Calculated properties

formula & case & method & remark & ground-state intrinsic atomic orbital charge q$_{IAO}$ of C [e] \\
\hline
4H-SiC/SiO$_2$ heterostructure formed on the polar faces & C atom (bonded to 2 H at 1.08 to 1.09 Å and 2 Si at 1.95 to 1.98 Å; bonded to the added H; 0.7 Å into the amorphous SiO2 from the interface at the Si face (0001) of 4H-SiC) at interstitial H (charge 0; spin moment 1 μB; 1.2 Å into the amorphous SiO2 from the interface at the Si face (0001) of 4H-SiC) in a stack & HSE06 & one small model of the interface & -0.81 \\